Computed values

Crystal & Symmetry & System & Theory & Remark & Result \\
\hline
Pt5PdAg2 & Fmmm & - & DFT-PBEsol & doubtful: it relaxed to a cell whose proportions differ from the given one's by over 8% & near-Fermi-level density of states (DOS, window half-width ≈ 0.4 eV) 1.120 states/eV per atom \\
trigonal Ag₃Rh₂Mg₄ & P3̄m1, #164 & neutral Ag-on-Rh antisite defect, supercell of 36 atoms & HSEsol & - & near-Fermi-level density of states (DOS, window half-width ≈ 0.4 eV) 0.232 states/eV per atom \\
NbRh & P4/mmm & Na substituting for Nb, 1 in 16 & r²SCAN+rVV10 & - & near-Fermi-level density of states (DOS, window half-width ≈ 0.4 eV) 0.826 states/eV per atom \\
rhombohedral In₂Au₂Ni₃ & R3̄m, #166 & - & DFT-HSE06 & - & near-Fermi-level density of states (DOS, window half-width ≈ 0.4 eV) 0.398 states/eV per atom \\
monoclinic CoFeB₂ & P2₁/c, #14 & - & DFT-r2SCAN & - & near-Fermi-level density of states (DOS, window half-width ≈ 0.4 eV) 0.507 states/eV per atom; spin polarisation of the electronic states near the Fermi level -47.65 %; maximum site-projected spin moment 1.395 Bohr magnetons \\
triclinic Ta₂Hf₂C₃ & P1̄, #2 & neutral C interstitial, supercell of 35 atoms & DFT-PBEsol & doubtful: it relaxed to a cell whose proportions differ from the given one's by over 8% & near-Fermi-level density of states (DOS, window half-width ≈ 0.4 eV) 0.271 states/eV per atom \\
tetragonal Cu₂PtMn & P4/mmm, #123 & neutral Pt vacancy, supercell of 32 atoms & DFT-PBEsol & - & near-Fermi-level density of states (DOS, window half-width ≈ 0.4 eV) 0.440 states/eV per atom; spin polarisation of the electronic states near the Fermi level -33.64 %; cell spin magnetic moment 35.83 Bohr magnetons; maximum site-projected spin moment 3.778 Bohr magnetons \\
tetragonal MoNb₃ & P4/mmm, #123 & neutral Nb vacancy (next to 8 Nb), supercell of 32 atoms & r²SCAN+rVV10 & - & near-Fermi-level density of states (DOS, window half-width ≈ 0.4 eV) 1.013 states/eV per atom \\
tetragonal Au₃MnTi₄ & P4/mmm, #123 & neutral Au-on-Ti antisite defect (13-fold site), supercell of 32 atoms & DFT-r2SCAN & doubtful: the cells may be in different spin or electronic states, so their differences needn't come from the stated change & near-Fermi-level density of states (DOS, window half-width ≈ 0.4 eV) 0.814 states/eV per atom; spin polarisation of the electronic states near the Fermi level 0.67 %; cell spin magnetic moment 10.28 Bohr magnetons; maximum site-projected spin moment 2.126 Bohr magnetons \\
hexagonal PdYMg & P6̄2m, #189 & - & HSEsol & - & near-Fermi-level density of states (DOS, window half-width ≈ 0.4 eV) 0.625 states/eV per atom \\
orthorhombic CoTaSi & Pnma, #62 & Nb replacing Ta, substitution level 1/8 & DFT-HSE06 & - & near-Fermi-level density of states (DOS, window half-width ≈ 0.4 eV) 0.209 states/eV per atom \\
cubic GaFe₃ & Pm3̄n, #223 & Mn replacing Fe, substitution level 1/24 & DFT-PBEsol & - & near-Fermi-level density of states (DOS, window half-width ≈ 0.4 eV) 0.779 states/eV per atom; spin polarisation of the electronic states near the Fermi level 1.48 %; cell spin magnetic moment 50.84 Bohr magnetons; maximum site-projected spin moment 2.256 Bohr magnetons \\
orthorhombic copper sesquioxide & Cmmm, #65 & neutral Cu vacancy (site 1 of 3), supercell of 30 atoms & DFT-HSE06 & - & near-Fermi-level density of states (DOS, window half-width ≈ 0.4 eV) 0.116 states/eV per atom; spin polarisation of the electronic states near the Fermi level -94.73 %; cell spin magnetic moment 11 Bohr magnetons; maximum site-projected spin moment 1.044 Bohr magnetons \\
Sc4P3Te & P63/mmc & S substituting for P (site 1 of 2), 1 in 18 & r²SCAN+SOC & - & near-Fermi-level density of states (DOS, window half-width ≈ 0.4 eV) 0.299 states/eV per atom \\
Ba2S & P4/nmm & - & DFT-HSE06 & - & near-Fermi-level density of states (DOS, window half-width ≈ 0.4 eV) 0.629 states/eV per atom \\
monoclinic Al₂Sr₃Si₂ & C2/m, #12 & Cd replacing Al, substitution level 1/10 & DFT-r2SCAN & - & near-Fermi-level density of states (DOS, window half-width ≈ 0.4 eV) 0.290 states/eV per atom \\
Ti2Pt9In & P4/mmm & V substituting for Ti, 1 in 4 & TM & - & near-Fermi-level density of states (DOS, window half-width ≈ 0.4 eV) 0.516 states/eV per atom; spin polarisation of the electronic states near the Fermi level 18.74 %; maximum site-projected spin moment 0.983 Bohr magnetons \\
ScCo2ZnGe2 & P-3m1 & Mg substituting for Zn, 1 in 6 & N12 & - & near-Fermi-level density of states (DOS, window half-width ≈ 0.4 eV) 0.676 states/eV per atom \\
A15 PtV₃ & Pm3̄n, #223 & - & AM05 & - & near-Fermi-level density of states (DOS, window half-width ≈ 0.4 eV) 1.263 states/eV per atom \\
monoclinic Cu₃Pt₄Cr & C2/m, #12 & Ni replacing Cu (next to 4 Cr and 8 Pt), substitution level 1/12 & DFT-PBEsol & - & near-Fermi-level density of states (DOS, window half-width ≈ 0.4 eV) 0.805 states/eV per atom; cell spin magnetic moment 10.2 Bohr magnetons; maximum site-projected spin moment 2.334 Bohr magnetons \\
tetragonal AuPd₂Mn & P4/mmm, #123 & Mg replacing Mn, x_Mg = 12.5% & DFT-PBEsol & - & near-Fermi-level density of states (DOS, window half-width ≈ 0.4 eV) 0.511 states/eV per atom; spin polarisation of the electronic states near the Fermi level 14.47 %; cell spin magnetic moment 30.01 Bohr magnetons; maximum site-projected spin moment 3.982 Bohr magnetons \\
monoclinic In₃Cu₈Mg & Cm, #8 & Cd replacing In (next to 12 Cu, 1 In and 3 Mg), substitution level 1/9 & DFT-PBEsol & - & near-Fermi-level density of states (DOS, window half-width ≈ 0.4 eV) 0.363 states/eV per atom \\
tetragonal ZnCuPt₂ & P4/mmm, #123 & - & DFT-r2SCAN & doubtful: the average over energy may be far from the value at the Fermi level itself, and can even change the other way & near-Fermi-level density of states (DOS, window half-width ≈ 0.4 eV) 0.515 states/eV per atom \\
BaSrPd2Zn2 & P-3m1 & In substituting for Zn, 1 in 8 & BEEF-vdW & - & near-Fermi-level density of states (DOS, window half-width ≈ 0.4 eV) 0.449 states/eV per atom \\
monoclinic Rh₆Ti₉Ta & Cm, #8 & pair in the far arrangement & DFT-r2SCAN & - & near-Fermi-level density of states (DOS, window half-width ≈ 0.4 eV) 0.807 states/eV per atom; E(pair) − E(isolated defects) -0.664 eV \\
orthorhombic InZr₃C & Cmcm, #63 & Ga replacing In, substitution level 1/6 & DFT-HSE06 & - & near-Fermi-level density of states (DOS, window half-width ≈ 0.4 eV) 0.470 states/eV per atom \\
monoclinic Ni₂MgO₄ & C2/m, #12 & neutral interstitial F, supercell of 28 atoms & DFT (LDA) & - & near-Fermi-level density of states (DOS, window half-width ≈ 0.4 eV) 0.452 states/eV per atom; spin polarisation of the electronic states near the Fermi level 17.40 %; cell spin magnetic moment 6.245 Bohr magnetons; maximum site-projected spin moment 0.725 Bohr magnetons \\
hexagonal Sc₆Sb₂P & P6̄2m, #189 & In replacing Sb, x_In = 25% & r²SCAN+D3(BJ)-ATM & - & near-Fermi-level density of states (DOS, window half-width ≈ 0.4 eV) 1.070 states/eV per atom \\
hexagonal Ir₃Ru₃W₂ & P6̄m2, #187 & neutral W-on-Ru antisite defect, supercell of 24 atoms & DFT-HSE06 & - & near-Fermi-level density of states (DOS, window half-width ≈ 0.4 eV) 0.431 states/eV per atom \\
hexagonal Sc₃O & P6₃22, #182 & neutral interstitial N, supercell of 24 atoms & mBEEF & - & near-Fermi-level density of states (DOS, window half-width ≈ 0.4 eV) 1.022 states/eV per atom \\
orthorhombic Sc₅Si₂Sb & Fmmm, #69 & Nb replacing Sc (9-fold site), substitution level 1/20 & DFT-r2SCAN & - & near-Fermi-level density of states (DOS, window half-width ≈ 0.4 eV) 1.063 states/eV per atom \\
hexagonal AlPd₂Y & P6₃/mmc, #194 & Ni replacing Al, substitution level 1/8 & DFT-HSE06 & - & near-Fermi-level density of states (DOS, window half-width ≈ 0.4 eV) 0.445 states/eV per atom \\